crystal & system & method & remark & result \\
\hline
amorphous ternary oxide containing indium and zinc in a mole ratio of 2 to 1 & metal atom (of those within 4 Å) whose 1s level changes most at an O vacancy (charge +2) & LAK ΔSCF on r2SCAN geometries & not checked against measurements; a learned potential made the glass; some sites include a lasting rearrangement of the glass & 1σ of the Zn 2p CLS (N = 11 sites with Zn as that atom) 0.35 eV \\
amorphous 2:1:2 indium-gallium-zinc oxide & metal atom (of those within 4 Å) whose 1s level changes most at interstitial H (charge +1) & HSE06 ΔSCF on r2SCAN geometries & not checked against measurements; a learned potential made the glass; some sites aren't minima in HSE06; some sites include a lasting rearrangement of the glass & 1σ of the Zn 2p CLS (N = 14 sites with Zn as that atom) 0.37 eV \\
amorphous In-Zn oxide (In:Zn = 1:2) & metal atom (of those within 4 Å) whose 1s level changes most at an O vacancy (charge +2) & HSE06 ΔSCF on r2SCAN geometries & not checked against measurements; a learned potential made the glass; some sites include a lasting rearrangement of the glass & 1σ of the Zn 2p CLS (N = 22 sites with Zn as that atom) 0.37 eV \\
amorphous In-Ga-Zn oxide (In:Ga:Zn = 1:3:6) & metal with a share of the trapped electrons at an O vacancy holding one H (charge -1; with two electrons trapped on metals) & r2SCAN ΔSCF & not checked against measurements; a learned potential made the glass; most sites may ionize in a larger cell; some sites include a lasting rearrangement of the glass; most sites are probably less stable than at charge +1 & 1σ of the Zn 2p CLS (N = 21 sites with Zn as that atom) 0.28 eV \\